Computed values

Calculations on Fr2O (R-3m) with r2SCAN+rVV10 shifted to the HSE06 gap yield a refractive index perpendicular to the c axis at 589 nm of 2.33 and a refractive index along the c axis at 589 nm of 2.30.

With r2SCAN+U shifted to the HSE06 gap, we obtain for Li2CrO3 (C2/c) a RI at 589 nm (vibration direction 7° from a) of 1.83, a refractive index at 589 nm approximately along c* of 2.05 and a refractive index along the b axis at 589 nm of 2.05.

Calculations on KTlUCl6 (P-31c) with r2SCAN+U shifted to the HSE06 gap yield a refractive index perpendicular to the c axis at 589 nm of 1.73 and a refractive index along the c axis at 589 nm of 1.71.

Calculations on Tl2Cu2NiF6 (C2/m) with r2SCAN+U shifted to the HSE06 gap yield a n (λ = 589 nm, E at 57° to c) of 1.91, a refractive index along the b axis at 589 nm of 1.95 and a RI at 589 nm (vibration direction 22° from a) of 2.15.

Calculations on RbTlTeSe4 (Cm) with r2SCAN+rVV10 shifted to the HSE06 gap yield an index of refraction for 589 nm light polarized perpendicular to the bc-plane of 3.05, a refractive index along the b axis at 589 nm of 3.74 and a refractive index along the c axis at 589 nm of 4.35.

Calculations on Tl3BiO3 (P21/m) with r2SCAN+rVV10 shifted to the HSE06 gap yield a n (λ = 589 nm, E at 19° to c) of 3.21, a refractive index along the b axis at 589 nm of 3.42 and a RI at 589 nm (vibration direction 21° from a) of 3.42.

Calculations on C6H7Br2NO (P21/c) with r2SCAN+rVV10 shifted to the HSE06 gap yield a n (λ = 589 nm, E at 32° to c) of 1.61, a refractive index along the b axis at 589 nm of 1.72 and a RI at 589 nm (vibration direction 50° from a) of 1.79.

With r2SCAN shifted to the HSE06 gap, we obtain for SrYAgS3 (Pnma) a na(589 nm) of 2.54, a refractive index along the b axis at 589 nm of 2.56 and a refractive index along the c axis at 589 nm of 2.51.

Calculations on SiH2S (Pmmn) with r2SCAN+rVV10 shifted to the HSE06 gap yield a na(589 nm) of 2.09, a refractive index along the b axis at 589 nm of 1.76 and a refractive index along the c axis at 589 nm of 1.93.

Calculations on Cs5P5Se12 (P-4) with r2SCAN+rVV10 shifted to the HSE06 gap yield a refractive index perpendicular to the c axis at 589 nm of 2.61 and a refractive index along the c axis at 589 nm of 2.49.

Calculations on C8H18N2NiP2S2 (P21/c) with r2SCAN+rVV10 shifted to the HSE06 gap yield a n (λ = 589 nm, E at 46° to c) of 1.75, a refractive index along the b axis at 589 nm of 1.75 and a RI at 589 nm (vibration direction 24° from a) of 1.98.

Calculations on CuInHfTe3 (P21/m) with r2SCAN+rVV10 shifted to the HSE06 gap yield a na(589 nm) of 4.46, a refractive index along the b axis at 589 nm of 4.57 and a n(589 nm, E ⊥ ab) of 5.05.

Calculations on Rb3Rh2IrSe6 (C2/m) with r2SCAN shifted to the HSE06 gap yield a n(589 nm, E ⊥ ab) of 3.06, a refractive index along the b axis at 589 nm of 4.35 and a na(589 nm) of 4.38.

With r2SCAN shifted to the HSE06 gap, we obtain for NbTe3O9 (Cc) a n (λ = 589 nm, E at 18° to c) of 1.82, a RI at 589 nm (vibration direction 48° from a) of 2.12 and a refractive index along the b axis at 589 nm of 2.28.

Calculations on Na2EuMgSb2 (Pmc21) with r2SCAN+rVV10 shifted to the HSE06 gap yield a na(589 nm) of 2.78, a refractive index along the b axis at 589 nm of 3.02 and a refractive index along the c axis at 589 nm of 2.88.

Calculations on Na2Be2Si3O9 (Pnma) with r2SCAN shifted to the HSE06 gap yield a na(589 nm) of 1.53, a refractive index along the b axis at 589 nm of 1.55 and a refractive index along the c axis at 589 nm of 1.53.

Calculations on C8H12O8Si (P-421c) with r2SCAN+rVV10 shifted to the HSE06 gap yield a refractive index perpendicular to the c axis at 589 nm of 1.52 and a refractive index along the c axis at 589 nm of 1.62.

Calculations on Fr2ZnS2 (Ibam) with r2SCAN+rVV10 shifted to the HSE06 gap yield a na(589 nm) of 2.12, a refractive index along the b axis at 589 nm of 2.12 and a refractive index along the c axis at 589 nm of 2.20.

With r2SCAN shifted to the HSE06 gap, we obtain for ordered Mg0.5Hg0.5O (R-3m) a refractive index perpendicular to the c axis at 589 nm of 2.15 and a refractive index along the c axis at 589 nm of 2.57.

With r2SCAN+U shifted to the HSE06 gap, we obtain for CaCoO3 (P21/m) a n (λ = 589 nm, E at 37° to c) of 2.91, a RI at 589 nm (vibration direction 21° from a) of 3.78 and a refractive index along the b axis at 589 nm of 4.57.

Calculations on BiZrCl2 (P-1) with r2SCAN+rVV10 shifted to the HSE06 gap yield a na(589 nm) of 3.31, a n (λ = 589 nm, E at 39° to c) of 2.56 and a principal refractive index at 589 nm (50° from b) of 2.81.

With r2SCAN+rVV10 shifted to the HSE06 gap, we obtain for C13H22O3 (P21) a n (λ = 589 nm, E at 5° to c) of 1.60, a refractive index along the b axis at 589 nm of 1.65 and a refractive index at 589 nm nearly normal to the bc plane of 1.65.

Calculations on 6H-B phase of Ba3NiSb2O9 with r2SCAN+U shifted to the HSE06 gap yield a refractive index perpendicular to the c axis at 589 nm of 2.05 and a refractive index along the c axis at 589 nm of 2.10.

With r2SCAN shifted to the HSE06 gap, we obtain for CsAg(SeO4)2 (C2/m) a n (λ = 589 nm, E at 22° to c) of 1.75, a refractive index along the b axis at 589 nm of 2.49 and a RI at 589 nm (vibration direction 47° from a) of 2.56.